[DFT-HSE06] m-HfO₂, strontium substituting for hafnium paired with tantalum substituting for hafnium, charge -2, spin 1/2, about C1 symmetry, nucleus: Hf with 7 O at 2.04 to 2.25 Å, 3.54 Å from the atom with the most spin (remark: hardly checked against measurements for such a metal; the isotropic part lacks core polarization): isotropic hyperfine coupling constant of ¹⁷⁷Hf = 6.38 MHz, ¹⁷⁷Hf anisotropic hyperfine parameter b (A∥ = a + 2b) = -0.25 MHz
[DFT-PBEsol] SiO₂(101) (α-cristobalite, 4.9 single silanols/nm²), band of the C-O stretch of CO bonded to Ru (the higher in wavenumber of 2 such; one mode per cell) at the reacting site after the step Ru(chd)(CO)3 → Ru(chd)(CO)2* + CO (chd = 1,3-cyclohexadiene), 1.6 nm² cell (remark: the product may have lower forms): bond length averaged over the stretching bonds = 1.172 Å